Computed values

HSEsol predicts that a (010)-oriented surface of FeNb2O6 (C2/m) (d_slab = 5.6 Å) has a calculated bandgap energy of 2.32 eV. As measured, bulk FeNb2O6 (columbite, Pbcn) has a band gap of 2.08 eV (Fe2+ to Nb5+ charge transfer). vdW-DF-C09 gives a (001)-oriented surface of Ca2AgN (Cmcm) (d_slab = 4.9 Å) (remark: doubtful) a workfunction of 2.23 eV. TASK gives a (100)-oriented surface of AlTiTaO6 (P42nm) (d_slab = 9.2 Å) a calculated minimum direct band gap of 3.546 eV. DFT (PBEsol) gives the (110) surface of CrCo5Ga4 (P4/mmm) (4.0 Å film) a mean nearest-neighbour distance of 2.392 angstrom, a slab thickness between the outermost nuclei of 2.695 angstrom and a shortest interatomic distance d_min of 2.246 angstrom. DFT (PBEsol) gives a neutral tin vacancy defect (VSn) in Pd3Sn2S2 (I213) (calculated in a cell of 28 atoms) (remark: doubtful: this method may have relaxed the cell to another structure than the given one) a density of electronic states g(E) within roughly 0.4 eV on either side of the Fermi level of 0.397 states/eV per atom. PET-MAD-S 1.6 (machine-learned potential) gives a (111)-oriented surface of Rb2WBr6 (Fm-3m) (d_slab = 6.0 Å) a surface energy of 0.09 J/m². mTASK predicts that TlAsF6 (R-3) has a calculated bandgap energy of 7.62 eV. HSEsol gives the (100) surface of RbSnCl3 (P21/m) (11.0 Å film) a calculated bandgap energy of 4.19 eV. BLYP predicts that a (100)-oriented surface of La4InTe3 (I4/mmm) (d_slab = 16.0 Å) (remark: doubtful: it includes the strain energy of another functional's geometry) has a surface energy of 0.35 J/m². r2SCAN+D3(BJ)-ATM predicts that a neutral antimony vacancy defect (VSb) in a sheet of SbAsO3 (calculated in a cell of 30 atoms) has a calculated largest eigenvalue gap in the neighborhood of the Fermi level of 2.890 eV and a calculated E_gap (HOMO-LUMO) of 1.046 eV. DFT (PBEsol) predicts that a (100)-oriented surface of NbW2Mo8 (C2/m) (d_slab = 11.2 Å) has a workfunction of 4.09 eV. r2SCAN meta-GGA gives a neutral silicon-on-gold antisite defect (SiAu) in Pd2AuSi4 (R-3m) (calculated in a cell of 28 atoms) an average outward movement of the atoms coordinating the defect site of -0.103 angstrom and a maximum host-atom displacement of 0.209 angstrom. DFT-LDA gives a 2D form of Ga4TeSeS2 (Pm) (1-layer) (remark: doubtful: it includes the strain energy of another functional's geometry) a ΔH_f of -0.52 eV/atom. DFT (PBEsol) predicts that a (11-20)-oriented surface of La2Sc3 (R-3m) (d_slab = 3.4 Å) has a workfunction of 2.82 eV. DFT-LDA predicts that OsAl2 (I4/mmm) has a ΔH_f of -0.53 eV/atom. TM predicts that Zr6CN2 (P-31m) has a density of electronic states g(E) within roughly 0.4 eV on either side of the Fermi level of 0.808 states/eV per atom.